a free-standing (110) film of 6 cation layers cut from rutile (P42/mnm) GeO2, 2×1 cell, bare, doped with 1 Hf for Ge per 36 Å² cell, dopants in the middle layers; PBEsol on r2SCAN+rVV10 geometries (remark: not checked against measurements); solution energy (taking up monoclinic HfO2 and giving off rutile GeO2): 1.516 eV per Hf; magnitude of the doping-induced change in the vacuum-level step: 0.04 eV